Computed values

ceria (CeO2) (Fm-3m), phosphorus in an interstitial position (P(i))
functional: r2SCAN
remark: this charge state isn't settled
distance from the P atom to its nearest neighbour, O (charge +5): 1.52 Å
distance from the P atom to its nearest neighbour, O (charge +1): 1.60 Å
distance from the P atom to its nearest neighbour, O (charge -1): 1.62 Å